Computed values

Cd2PbS2Te (Imm2) by PBEsol (remark: doubtful: it relaxed to a cell whose proportions differ from the given one's by over 8%) → CBM effective mass 0.31 m_0
Li2Nb2Se3S (P3m1) by r2SCAN → CBM effective mass 0.56 m_0
Ga2AlP2As (Cm) by optB88-vdW → CBM effective mass 0.11 m_0
LuAuO2 (P6_3/mmc) by PBEsol → CBM effective mass 0.61 m_0